Formula, Space group, Case, Functional, Density of states at the Fermi energy per conductor atom [states/(eV atom)]
WSi2, I4/mmm, "free-standing 1.14 nm thick (110) film, 5 atomic layers, with 5.6 H atoms/nm² adsorbed in an ordered layer on the top face", PBEsol on rescaled r²SCAN geometries, 0.421